{"compound": "MgNd2O6Ti", "space_group": "P2_1/c, No. 14", "system": "temp. 300 K", "method": "r2SCAN meta-GGA", "50% quantile of the κL-weighted phonon frequency distribution for a 100 nm grain size [cm^-1]": 69, "90% quantile of the κL-weighted phonon frequency distribution for a 100 nm grain size [cm^-1]": 289}
{"compound": "MoAl5", "space_group": "P6322", "method": "r²SCAN with spin–orbit coupling", "remark": "The undoped crystal's own electrons and holes change the coefficient by 10 μV/K or more up to 10²¹ per cm³ at 300 K, up to 10²¹ at 600 K and up to 10²¹ at 900 K, and the second set's often at heavier doping and lower temperature too. Those values, of which some even have their sign reversed, hang on the overlap, and on giving electrons and holes the same relaxation time. HSE06 gives these bands no gap", "intrinsic carrier conc. (T = 300 K) [cm^-3]": 2.8e+21, "intrinsic carrier conc. (T = 600 K) [cm^-3]": 2.8e+21, "intrinsic carrier conc. (T = 900 K) [cm^-3]": 2.8e+21}